Computed values

the gas-phase ligand exchange WO2(C2H5)Cl + Zn(C2H5)2 → WO2(C2H5)2 + Zn(C2H5)Cl by ωB97X-D3(BJ) → entropy of the singlet-path transition state relative to the isolated reactants at 298 K and 1 bar -208.8 J/(mol K), zero-point contribution to the transition-state enthalpy relative to the separated reactants, singlet path 6.1 kJ mol⁻¹
the gas-phase oxidative addition Rh(acac) + H2S → RhH(acac)(SH), acac: acetylacetonate by ωB97X-D3(BJ) (remark: a ground state's spin is unsure) → transition-state entropy at 298 K and 1 bar (relative to the separated reactants, triplet path) -142.7 J/(mol K), zero-point contribution to the transition-state enthalpy (relative to the separated reactants, triplet path) -0.4 kJ/mol